Calculated properties

We ran r²SCAN+rVV10 on an N atom (bonded to H, C and N) of intact adsorbed benzotriazole on uncovered (0001) face of cobalt (coverage 1.19 per nm²) and found that its N-H bond distance is 1.02 Å, its N-C bond distance is 1.36 Å, its length of the N–N bond is 1.40 Å and its Δz above the uppermost heavy atom of the adsorbate-free surface is 2.5 Å.
When an N atom (bonded to H, and to 3 Rh of the surface) of intact adsorbed NH on uncovered (111) face of rhodium (coverage 1.01 per nm²) is calculated with r²SCAN+rVV10, the N-H bond distance is 1.02 Å, the d_min(N_ads–Rh_surf) is 1.96 Å, the N-Rh bond length to surface (max) is 1.97 Å and the Δz above the uppermost heavy atom of the adsorbate-free surface is 1.3 Å.
We ran r²SCAN+rVV10 on an N atom (bonded to H and 2 C, and to Si of the surface) of intact adsorbed pyrrole on clean NiSi(010) slab (Miller indices referred to the Pnma cell with b shortest) (coverage 0.89 per nm²) (remark: the thin slab distorts; the surface is metastable, as it has a lower form) and found that its N-H bond distance is 1.02 Å, its length of the shortest nitrogen–carbon bond is 1.48 Å, its longest N–C bond is 1.54 Å, its N–Si bond length to the surface is 2.00 Å and its Δz above the uppermost heavy atom of the adsorbate-free surface is 1.7 Å.
We ran r²SCAN+rVV10 on an N atom (bonded to 3 H, and to Hf of the surface; donating an H bond to O) of intact adsorbed NH3 on bare m-HfO2(001) surface (coverage 0.95 per nm²) (remark: the surface is metastable, as it has a lower form) and found that its N-H bond distance is 1.02 Å, its N–Hf bond length to the surface is 2.35 Å, its H···O distance of the donated hydrogen bond is 2.12 Å and its Δz above the uppermost heavy atom of the adsorbate-free surface is 1.1 Å.
We ran r²SCAN+rVV10 on an N atom (in a molecule with no bond to the surface; bonded to H, C and Si; one of 2 alike) of intact adsorbed SiH2(NHtBu)2 on β-Si3N4(0001) termination carrying 6.0 NH2 + 6.0 NH per nm² (coverage 0.67 per nm²) and found that its N-H bond distance is 1.01 Å, its N-C bond distance is 1.47 Å, its N-Si bond distance is 1.71 Å and its Δz above the uppermost heavy atom of the adsorbate-free surface is 2.8 Å.
We ran PBEsol at r²SCAN's lattice on N on P's site next to interstitial H in zinc-blende GaP (F-43m) (charge +1, C3v symmetry) and found that its bond length r(N–H) at the defect centre (64-site cell, one-point Brillouin-zone sampling) is 1.038 Å.